crystal  space group  case  theory  ε_zz (z normal to the (0001) plane) [%]
GaAlAs2  P3m1  +1.5% biaxial strain in the (0001) plane  DFT-PBEsol  -0.654
rhombohedral Mn2Ir4HgGe  R-3m  under biaxial strain of +3% in the (0001) plane  DFT-PBE  -2.156
trigonal Sn8C7Ge  P3m1  under biaxial strain of -0.8% in the (0001) plane  rev-vdW-DF2  0.669
trigonal GaAl2PAs2  P3m1  under biaxial strain of +1% in the (0001) plane  DFT-PBEsol  -0.508
trigonal FeI2  P-3m1  under biaxial strain of +2% in the (0001) plane  rev-vdW-DF2  -1.235
rhombohedral CaNi4O8  R-3m  under biaxial strain of -3.6% in the (0001) plane  DFT-PBE  2.429
trigonal Pb3Se2Te  P-3m1  under biaxial strain of +0.75% in the (0001) plane  DFT-PBEsol  -0.818
hexagonal AlV  P-6m2  under biaxial strain of +1.5% in the (0001) plane  DFT-PBEsol  -0.601
rhombohedral BiRuO3  R3c  under biaxial strain of +3% in the (0001) plane  DFT-PBEsol  -2.938
trigonal TiMoS3Se  P3m1  under biaxial strain of +0.75% in the (0001) plane  rev-vdW-DF2  -0.315
trigonal GeBi3SbTe7  P3m1  under biaxial strain of -1.2% in the (0001) plane  r2SCAN+rVV10  1.295
hexagonal WN  P63mc  under biaxial strain of +3% in the (0001) plane  DFT (r2SCAN)  -2.163
rhombohedral ordered Mo0.25W0.75S2  R3m  under biaxial strain of -2.25% in the (0001) plane  PBE+D3(BJ)  1.160
w-BAs  -  under biaxial strain of -1.2% in the (0001) plane  DFT-PBEsol  0.191
epsilon-TaN  P-62m  under biaxial strain of -3% in the (0001) plane  DFT-PBEsol  1.729
trigonal ordered Ga0.625Al0.375Se  P3m1  under biaxial strain of -2% in the (0001) plane  r2SCAN+D3(BJ)  1.065
trigonal SnPtSe4  P-3m1  under biaxial strain of -1% in the (0001) plane  rVV10  1.662
rhombohedral Bi2Se3  R-3m  -2% biaxial strain in the (0001) plane  PBE+D3(BJ)  2.174
rhombohedral ZrSn3S8  R-3m  under biaxial strain of +1.5% in the (0001) plane  DFT-PBE  -0.685
trigonal SnGe6Pb  P3m1  under biaxial strain of +0.75% in the (0001) plane  DFT (LDA)  -0.392
rhombohedral Ti3W3Ru7  R3m  under biaxial strain of -2.4% in the (0001) plane  DFT-PBEsol  2.195
trigonal ordered WSe1.75Te0.25  P3m1  under biaxial strain of +3% in the (0001) plane  PBE+D3(BJ)  -1.128
rhombohedral ordered ScIn0.5Al0.5O3  R3  under biaxial strain of -2% in the (0001) plane  DFT (r2SCAN)  1.765
V4InC3  P63/mmc  +1.5% biaxial strain in the (0001) plane  DFT-PBE  -0.879
hexagonal ordered YIn0.5Ga0.5O3  P-6m2  under biaxial strain of +2% in the (0001) plane  DFT-PBEsol  -2.283
trigonal VSnSe4  P3m1  under biaxial strain of -2% in the (0001) plane  PBE+D3(BJ)  2.232
trigonal ordered In0.25Ga0.75Se0.75S0.25  P3m1  under biaxial strain of -1.2% in the (0001) plane  PBE+D3(BJ)  0.638
trigonal NiZnInSb  P3m1  under biaxial strain of +0.5% in the (0001) plane  DFT-PBE  -0.296
Cd2AsCl  P3m1  +2% biaxial strain in the (0001) plane  DFT-PBE  -1.968
hexagonal InNbC2  P63mc  under biaxial strain of -1.5% in the (0001) plane  DFT-PBEsol  1.562
WC  R3m  -1.2% biaxial strain in the (0001) plane  rev-vdW-DF2  0.860
trigonal PtCu2  P-3m1  under biaxial strain of +1% in the (0001) plane  DFT-PBE  -0.812